a-InGaZnO₄ (cooling rate 270 K/ps), Zn atom (bonded to 4 O; 2.47 Å from the defect) at interstitial H (charge +1; as a hydroxyl; nearest metals Zn at 2.5 Å, In at 2.8 Å, In at 2.8 Å, Ga at 3.0 Å and In at 3.1 Å); DFT (r2SCAN) (remark: not checked against measurements; a learned potential made the glass; without the cell's charged background, about 0.2 eV higher per unit of positive charge; with the core hole its sign may differ); Zn 1s BE shift (initial state only) vs. mean Zn BE of the defect-free film -0.30 eV; initial-state Zn 1s core-level shift (CLS) from the same atom's binding energy in the pristine structure 0.44 eV
amorphous InZnO_x (In/Zn = 1/5), Zn atom (bonded to 4 O; 2.50 Å from the defect) at interstitial H (charge +1; as a hydroxyl; nearest metals Zn at 2.5 Å, Zn at 2.5 Å, Zn at 2.6 Å, Zn at 2.7 Å and Zn at 2.8 Å); DFT (r2SCAN) (remark: not checked against measurements; a learned potential made the glass; includes a lasting rearrangement of the glass; without the cell's charged background, about 0.2 eV higher per unit of positive charge; with the core hole its sign may differ); Zn 1s BE shift (initial state only) vs. mean Zn BE of the defect-free film 0.03 eV; initial-state Zn 1s core-level shift (CLS) from the same atom's binding energy in the pristine structure 0.11 eV
non-crystalline In–Ga–Zn oxide with [In]:[Ga]:[Zn] = 2:2:1, Zn atom (bonded to 4 O; 3.74 Å from the defect) at interstitial H (charge -1; as H on metal; nearest metals Zn at 1.6 Å, In at 1.9 Å, In at 3.0 Å, Zn at 3.3 Å and Zn at 3.3 Å); DFT (r2SCAN) (remark: not checked against measurements; a learned potential made the glass; usually not the lowest form at this charge; includes a lasting rearrangement of the glass; without the cell's charged background, about 0.2 eV higher per unit of positive charge; with the core hole its sign may differ); Zn 1s BE shift (initial state only) vs. mean Zn BE of the defect-free film 0.18 eV; initial-state Zn 1s core-level shift (CLS) from the same atom's binding energy in the pristine structure 0.14 eV
non-crystalline In–Ga–Zn oxide with [In]:[Ga]:[Zn] = 5:1:6, Zn atom (bonded to 3 O; to 4 O without the defect; 3.55 Å from the defect) at an O vacancy holding one H (charge +1; as H on metal; the missing O was bonded to 2 In and 2 Zn; nearest metals Zn at 2.0 Å, In at 2.2 Å, Zn at 2.2 Å, In at 2.3 Å and Ga at 3.7 Å); DFT (r2SCAN) (remark: not checked against measurements; a learned potential made the glass; without the cell's charged background, about 0.2 eV higher per unit of positive charge; with the core hole its sign may differ); Zn 1s BE shift (initial state only) vs. mean Zn BE of the defect-free film 0.52 eV; initial-state Zn 1s core-level shift (CLS) from the same atom's binding energy in the pristine structure 0.22 eV